Crystal; Symmetry; System; Method; ΔE_f [eV]
SnCaSe2; R-3m; neutral Se vacancy (V_{Se}), Se-rich; DFT (r2SCAN); 3.22
La3SbN2; P-3m1; neutral N vacancy (V_{N}), N-rich; DFT (r2SCAN); 3.63